bulk SiGe (F-43m) in which 1.56% of the silicon sites are occupied by vanadium (impurity density 3.7×10²⁰ cm⁻³) (ordered alloy, neutral dopants in a periodic supercell, undoped r2SCAN lattice parameters, without SOC) was studied in LAK on r2SCAN geometries (remark: not checked against measurements), where its share of the conduction band edge on V equals 6.9 % and its spin splitting of the conduction band edge (minority minus majority) equals 0.007 eV.